Calculated properties

Calculations on CsRbSn2Cl6 (P4/mmm, No. 123) (P = 2 GPa) with GGA-PBEsol yield a volume per atom of 31.1 Å³/atom.

With HSE06@PBE, we obtain for an isolated sheet of PbSb2Te4 a CBM depth below vacuum of 4.22 eV.

Calculations on NbReS4 (P-6m2, No. 187) with rev-vdW-DF2 yield a crystal density of 6.155 g/cm3, a mean NN distance of 2.436 angstrom, a lattice constant a of 3.280 angstrom, a c-axis lattice parameter of 11.80 angstrom and an avg. NN distance at the Nb site (6 neighbors) of 2.467 angstrom.

Calculations on Sn2Cu (Fm-3m, No. 225) with GGA-PBE yield a longitudinal sound speed in the polycrystalline material of 3.452 km/s, a speed of sound (shear waves, polycrystal) of 1.437 km/s and a θD from the mean sound velocity of 170.0 K.

Calculations on Li2PbTeO6 (R3) with SevenNet-l3i5 (machine-learned potential) (remark: without LO-TO splitting) yield a highest optical phonon frequency at Γ of 646 cm⁻¹.

With GGA-PBE, we obtain for MnFe4Ni11 (Cm, No. 8) (biaxially strained by -1.2% in the (010) plane) a magnetic moment of 1.31 Bohr magnetons per atom.

Calculations on Zn4S2SeTe (Pmm2, No. 25) with MACE-MPA-0 (machine-learned potential) yield a G_VRH of 23.74 GPa, a Hill-averaged Young's modulus of 62.33 GPa, a Voigt-Reuss-Hill Poisson ratio ν_VRH of 0.313, a longitudinal sound speed in the polycrystalline material of 4.285 km/s, a speed of sound (shear waves, polycrystal) of 2.236 km/s and a θD from the mean sound velocity of 260.9 K.

Calculations on gallium arsenide (biaxially strained by +1% in the (110) plane) with Tersoff (force field) yield a strain-induced change in total energy of 1.929 meV/atom and a ⟨σ∥⟩ (tension positive) of 1.365 GPa.